Calculated properties

When the RuZr3O (110) surface in Cmcm (9.4 Å film) is calculated with GGA-PBEsol, the average nearest-neighbor distance is 2.288 Å, the distance between the top and bottom atomic planes of the slab is 8.256 Å and the minimum nearest-neighbour distance is 2.108 Å.